Calculated properties

Within HSE06+D3, a nanosheet of AlOCl (No. 29) (2 layers) is found to have a cleavage energy of 0.1 J/m2.

A Nb atom occupying an Al lattice site in C11b Cr2Al (1 in 9) was studied in BLYP (remark: doubtful: it includes the strain energy of another functional's geometry), where its substitution energy equals 0.6 eV.

A neutral Fe vacancy in FeRh2Al3 (P4/mmm) (24-atom cell, from the pure elements) was studied in rMS-RPBEl (remark: doubtful: it includes the strain energy of another functional's geometry), where its formation energy equals 1.1 eV.

Within HSE, a neutral Ru monovacancy (next to 6 Co, 1 Nb, 2 Ru and 3 Ta) in Ta2NbRu4Co5 (No. 6) (24-atom cell) is found to have a density of states within about 0.4 eV of the Fermi level of 0.630 states/eV per atom.

Within GGA-PBEsol, Ta2NbSe12I (P-421c) is found to have a hole mass (harmonic mean over directions) of 1.095 m_e, a shear modulus (Hill average) of 8.02 GPa, a Young's modulus (Hill average) of 21.55 GPa, a highest zone-centre vibration of the computed cell of 307.7 cm⁻¹ and a Poisson's ratio (Hill average) of 0.343.

Within GGA-PBEsol, ordered Hf0.2Ti0.8C (No. 12) is found to have a density of states within about 0.4 eV of the Fermi level of 0.159 states/eV per atom.

Within r2SCAN+SOC, AlBiS2 (No. 166) is found to have a density of states within about 0.2 eV of the Fermi level of 0.125 states/eV per atom.

Within PBEsol+DMFT, half-Heusler TiIrAs (F-43m) is found to have a largest lasting moment of a d shell in the paramagnet of 0.000 μB and a largest instantaneous moment of a d shell of 1.539 μB.